{"compound": "KAlTeSe", "space_group": "C2/c", "method": "r2SCAN+rVV10", "atomic volume [A^3/atom]": 31.3}